cubic Laves phase lanthanum dialuminide (space group Fd-3m)
functional: r2SCAN+D3(BJ)
DOS within ~0.4 eV of EF: 0.554 states/eV per atom

Sc5Pd4Si6 (space group C2/m), Mg dopant on a Sc site (Mg_{Sc}) (12-fold site), 1 in every 10 substituted
functional: GGA-PBEsol
DOS within ~0.4 eV of EF: 0.369 states/eV per atom